the reaction ScI* + H* → Sc* + HI* on Al/Sc-terminated Al3Sc(111) by optB88-vdW//rev-vdW-DF2 (remark: the same calculation in rev-vdW-DF2 missed its lab check; no saddle, and the path may rise further; the top lies below the separated reactants or products) → E_max(proposed path) − ΣE(separately adsorbed reactants) 2.58 eV
reaction CuI* + BH2* → Cu* + BH2I* on Cu(111) by r2SCAN+rVV10//rev-vdW-DF2 (remark: the same calculation in rev-vdW-DF2 missed its lab check; no saddle was found on the path; a reactant or product has no intact minimum) → E_max(proposed path) − ΣE(separately adsorbed reactants) 0.32 eV
the reaction NH3* + O* → NH2* + OH* on Ru(0001) precovered with 7.9 O per nm², 1.02 nm² cell by optB88-vdW//rev-vdW-DF2 (remark: the same calculation in rev-vdW-DF2 missed its lab check on clean surfaces' barriers; a lower minimum lies just before the saddle; no saddle was found on the path) → E_max(proposed path) − ΣE(separately adsorbed reactants) 1.15 eV
HCOOH* + Cl* -> HCOO* + HCl* on Mo (111) by optB88-vdW//rev-vdW-DF2 (remark: the same calculation in rev-vdW-DF2 missed its lab check; freeing the products takes more than this barrier; no saddle, and the path may rise further; a reactant or product has no intact minimum) → E_max(proposed path) − ΣE(separately adsorbed reactants) 1.10 eV